First-principles data

ωB97M-V//PBE0-D3(BJ) gives the gas-phase reaction PH2(tBu) + NH3 → PH(tBu)(NH2) + H2 (remark: not checked against measurements; the barrier from the reactants' complex may be much higher) a one-step barrier height in enthalpy at 298 K with respect to the free reactants of 247.1 kJ mol⁻¹, a single-step Gibbs energy of the transition state relative to separated reactants at 298 K and 1 bar of 293 kJ mol⁻¹, a single-step Gibbs energy of the transition state relative to separated reactants at 500 K and 1 bar of 326 kJ mol⁻¹ and a single-step Gibbs energy of the transition state relative to separated reactants at 700 K and 1 bar of 358 kJ mol⁻¹.